DFT results

According to PBE0-D3(BJ)/SMD//B3LYP-D4 with 12 explicit outer waters, the solution-phase equilibrium [Sn(NO₃)(H₂O)₃]⁺ ⇄ [Sn(NO₃)(OH)(H₂O)] + H⁺ + H₂O (solvent: water) (ligand, in any protonation state: nitrate) (remark: the same calculation in ωB97M-V/SMD missed its lab check; the method's mean absolute error on like measurements is 2.2 log units; a species may have a lower form) has a pKa at 25 °C of 1.7.
According to PBE0-D3(BJ)/SMD//B3LYP-D4 with 12 explicit outer waters, the aqueous equilibrium [FeCl2(H2O)4] ⇌ [FeCl2(OH)(H2O)2]⁻ + H2O + H⁺ (remark: the same calculation in ωB97M-V/SMD missed its lab check; the method's mean absolute error on like measurements is 2.2 log units) has a pKa at 25 °C of 8.1.
At the ωB97M-V/SMD//B3LYP-D4 with 12 explicit outer waters level, the aqueous equilibrium [Sn(C2H6O7P2)(H2O)2] ⇌ [Sn(C2H6O7P2)(OH)(H2O)]⁻ + H⁺ (ligand, in any protonation state: 1-hydroxyethane-1,1-diphosphonate) (remark: this method missed its lab check; the method's mean absolute error on like measurements is 1.6 log units) shows a pKa at 25 °C of 4.7 and a standard Gibbs energy of reaction at 25 °C of 26.7 kJ/mol.
According to ωB97M-V/SMD//B3LYP-D4 with 12 explicit outer waters, [CeF₂(H₂O)₆]²⁺ = [CeF₂(OH)(H₂O)₄]⁺ + H₂O + H⁺ (aqueous) (remark: this method missed its lab check; the method's mean absolute error on like measurements is 1.6 log units) has a pKa at 25 °C of 3.5 and a standard Gibbs energy of reaction at 25 °C of 20.0 kJ/mol.
At the ωB97M-V/SMD//B3LYP-D4 with no outer waters and a literature proton hydration energy level, the aqueous equilibrium [Rh(NH3)(H2O)5]³⁺ ⇌ [Rh(NH3)(OH)(H2O)4]²⁺ + H⁺ (remark: this method missed its lab check; the method's mean absolute error on like measurements is 4.1 log units) shows a pKa at 25 °C of -4.9 and a standard Gibbs energy of reaction at 25 °C of -28.0 kJ/mol.
At the ωB97M-V/SMD//B3LYP-D4 with 12 explicit outer waters level, the aqueous equilibrium [Pb(H3SiO4)(H2O)3]⁺ ⇌ [Pb(H3SiO4)(OH)(H2O)2] + H⁺ (ligand, in any protonation state: silicate) (remark: this method missed its lab check; the method's mean absolute error on like measurements is 1.6 log units) shows a pKa at 25 °C of 7.5 and a standard Gibbs energy of reaction at 25 °C of 42.6 kJ/mol.
According to ωB97M-V/SMD//B3LYP-D4 with no outer waters and a literature proton hydration energy, H⁺ release from [Au(C₃H₄N₂)(H₂O)₃]³⁺ to form [Au(C₃H₄N₂)(OH)(H₂O)₂]²⁺ in aqueous solution (ligand, in any protonation state: pyrazole) (remark: this method missed its lab check; the method's mean absolute error on like measurements is 4.1 log units) has a pKa at 25 °C of -17.8 and a standard Gibbs energy of reaction at 25 °C of -101.7 kJ/mol.
According to ωB97M-V/SMD//B3LYP-D4 with no outer waters and a literature proton hydration energy, the deprotonation of [Ge(H₂PO₄)₂(OH)₂(H₂O)] to [Ge(H₂PO₄)₂(OH)₃]⁻ and H⁺ in aqueous solution (ligand, in any protonation state: phosphate) (remark: this method missed its lab check; the method's mean absolute error on like measurements is 4.1 log units) has a pKa at 25 °C of -4.9 and a standard Gibbs energy of reaction at 25 °C of -27.9 kJ/mol.
At the PBE0-D3(BJ)/SMD//B3LYP-D4 with no outer waters and a literature proton hydration energy level, the dissociation of [Pt(C₂H₃O₂)(H₂O)₃]⁺ into [Pt(C₂H₃O₂)(OH)(H₂O)₂] and H⁺ in aqueous solution (ligand, in any protonation state: acetate) (remark: the same calculation in ωB97M-V/SMD missed its lab check; the method's mean absolute error on like measurements is 4.1 log units) shows a pKa at 25 °C of 3.3.
According to ωB97M-V/SMD//B3LYP-D4 with no outer waters and a literature proton hydration energy, the aqueous equilibrium [Ge(C6H4O2)2(H2O)2] ⇌ [Ge(C6H4O2)2(OH)(H2O)]⁻ + H⁺ (ligand, in any protonation state: catecholate) (remark: this method missed its lab check; the method's mean absolute error on like measurements is 4.1 log units) has a pKa at 25 °C of -2.8 and a standard Gibbs energy of reaction at 25 °C of -16.2 kJ/mol.
According to r²SCAN-D4/SMD//B3LYP-D4 with no outer waters and a literature proton hydration energy, the deprotonation of [Ce(C₁₀H₁₃N₂O₈)(H₂O)₂] to [Ce(C₁₀H₁₂N₂O₈)(H₂O)₂]⁻ and H⁺ in aqueous solution (ligand, in any protonation state: ethylenediaminetetraacetate) (remark: the same calculation in ωB97M-V/SMD missed its lab check; the method's mean absolute error on like measurements is 4.0 log units; Ce's f orbital was held fixed, which can move it by several kJ/mol) has a pKa at 25 °C of 1.6.
At the PBE0-D3(BJ)/SMD//B3LYP-D4 with no outer waters and a literature proton hydration energy level, the aqueous equilibrium [Cu(C3H4N2)2(H2O)4]²⁺ ⇌ [Cu(C3H4N2)2(OH)(H2O)2]⁺ + H2O + H⁺ (ligand, in any protonation state: imidazole) (remark: the same calculation in ωB97M-V/SMD missed its lab check; the method's mean absolute error on like measurements is 4.1 log units) shows a pKa at 25 °C of 7.4.